Simulation summary

* Ga dangling bond (backed by three N) with added OH near the interface of SiO2 on the polar faces of GaN, interface 1 (SiO$_2$ on Ga-polar GaN(0001)), 0.7 Å into the GaN: TASK (remark: one site in one model; a metastable level in HSE06; a lower structure may be missing; the passivant also bonds to other atoms; the defect moves or rebonds away from this site; the same calculation in HSE06 missed its lab check) Fermi level position above the GaN VBM where the stable charge state changes between +1 and 0 0.83 eV
* an O vacancy near the interface of Al2O3 on GaN(0001), 3.2 Å into the amorphous Al2O3 from interface 2, the N face, (000-1), of GaN against Al2O3, at a site bonded to 3 Al: HISS (remark: one site in one model; the glass itself may hold the carrier; includes a wider rearrangement of the stack; not converged with the cell's size; a lower structure may be missing; the same calculation in HSE06 missed its lab check) Fermi level position above the GaN VBM where the stable charge state changes between +2 and +1 3.30 eV